According to MACE-MPA-0 (machine-learned potential), Ga6N3P2As (space group Pmm2) has a lowest ω_opt(Γ) (< 0 if imaginary) of 52.47 1/cm. According to PBEsol, MgNa2SnSe4 (magnesium sodium tin selenide) (space group I-4) has a CBM effective mass of 0.24 m₀. According to HSEsol+SOC, Nb4Ta3Mo2 intermetallic (space group P-3m1) (at 4 gigapascals) has a computed Eg of 0.00 eV. At the r2SCAN level, Ti2Ir (space group Fd-3m) (+2.4% biaxial strain in the (111) plane, other dimensions held) shows a density of states within about 0.4 eV of the Fermi energy of 1.109 states/eV per atom, an E_strained − E_unstrained of 20.94 meV atom⁻¹ and an average in-plane stress (σxx + σyy)/2 (tensile > 0) of 8.571 GPa. At the r2SCAN level, V3Re3Sb2 (space group R32) shows a computed Eg of 0.00 eV. According to BEEF-vdW, V4Cr intermetallic (space group R-3m) (uniaxial strain ∥ [0001]: -1%) has a computed Eg of 0.00 eV. According to SOGGA, NiCl3 (nickel chloride) (space group R-3) has a largest local magnetic moment (spin contribution) of 0.679 μB. According to EAM (force field), FePtNi14 intermetallic (space group Amm2) has a bulk modulus B0 of 174 GPa. According to LDA, HgSnAs (mercury tin arsenide) (space group C2) has a density of states within about 0.2 eV of the Fermi energy of 0.387 states/eV per atom. According to SevenNet-l3i5 (machine-learned potential), BeMn3Te4 (beryllium manganese telluride) (space group P-4m2) (uniaxial strain ∥ [110]: +1.5%) has an E_strained − E_unstrained of 0.576 meV atom⁻¹ and a stress along the uniaxial loading direction (positive for tension) of 0.414 GPa. At the rev-vdW-DF2 level, SnBiSe3 (space group R-3) (-1.6% biaxial strain in the (0001) plane) shows an average volume per atom of 28.9 Å³ per atom. At the r2SCAN level, BaCuSO (space group Pmmm) (uniaxial strain ∥ [001]: +1.5%) shows a unit cell dimension a of 4.107 Å, a length of lattice vector b of 4.344 Å, a lattice constant c of 4.518 Å, a crystal density of 5.128 g/cm³, a nearest-neighbor distance averaged over all atoms of 2.398 Å and a shortest S–X distance (X in the first shell) of 2.172 Å.